Calculated properties

With r2SCAN+rVV10, we obtain for a Si atom (bonded to H and 3 N) of intact adsorbed SiH(NMe2)3 on fluorinated (-111) surface of monoclinic HfO2 with 18.3 F atoms per nm² (surface coverage 0.76 nm⁻²) (remark: the surface is metastable, as it has a lower form; a bond of the surface opens) a d_Si-H of 1.47 angstrom, a shortest Si–N bond length of 1.70 angstrom, a maximum Si–N bond length of 1.80 angstrom and a height above the topmost non-hydrogen atom of the adsorbate-free surface of 3.0 angstrom.